Simulation summary

When the transition state for B penetration into the W(100) surface (1.2 B atoms/nm², between its most stable site up to 2.15 Å deep and that 2.15 to 4.3 Å deep) is calculated with rev-vdW-DF2, the height of B above the clean surface's top atoms is -3.84 Å, the distance from B to the nearest W is 2.04 Å and the Bader charge of B is -0.80 e.